First-principles data

Calculations on YNbCo$_{2}$Ge$_{2}$Si$_{2}$ [Immm, #71] (wavelength: 633, thickness: 10) with r2SCAN, from the optical spectrum yield a conduction-electron plasma energy of 2.68 eV.